Calculated properties

Task: estimate the DFT (r2SCAN) result for an O atom (bonded to 2 In and 1 Ga; to 2 In and 1 Zn without the defect; 2.08 Å from the defect) at an O vacancy (charge +2; the missing O was bonded to 2 In and 1 Ga; nearest metals In at 2.2 Å, Ga at 2.3 Å, Zn at 2.8 Å and In at 3.3 Å) in low-density amorphous structure of InGaZnO4 at 4.75 grams per cubic centimetre (remark: such values missed their lab check; a learned potential made the glass; includes a lasting rearrangement of the glass).
Answer: ¹⁷O quadrupolar coupling constant C_Q 5.12 MHz and electric field gradient asymmetry parameter 0.50